* magnesium selenide (I4/m): r²SCAN+rVV10 (remark: elastically unstable) mass density 2.81 g cm⁻³; vs measured: MgSe (rock salt, Fm-3m): density = 4.2 g/cm³
* CoLa6Te2 (P-62m): r²SCAN+rVV10 mass density 7.11 g cm⁻³